DFT results

According to r2SCAN+rVV10, InBr (space group Pm-3m) has a density of 5.35 g/cm³, an energy above competing phases of 47 meV/atom and a cohesive energy of 2.76 eV/atom. Experiment gives InBr (Cmcm) a density of 4.98 g/cm³. At the r²SCAN level, YGe3 (space group Pm-3m) shows a density of 6.40 g/cm³, an energy above competing phases of 184 meV/atom, a cohesive energy of 4.27 eV/atom and a states at Fermi level of 0.53 per eV per atom.